Simulation summary

transition-state theory on r2SCAN+rVV10 (no better than guessing on published processes) gives the initial uptake of MoO2Cl2 after the inhibitor bis(dimethylamino)dimethylsilane (100 Pa; a layer with a one-molecule gap in each cell wherever it stays) on bare Mo(110) vs. a-SiO<sub>2</sub> (4.1 OH/nm²) (at 10 Pa precursor) (remark: this method missed its lab check on sticking probabilities; first steps on ideal surfaces, not a film's selectivity; one patch of a glass that a learned potential made; the slab has a lower form; this approach missed its lab check on selectivity; uptake on Mo(110) is rough) a log10(R_Mo(110)/R_SiO<sub>2</sub>) for uptake at 250 °C of 5.3.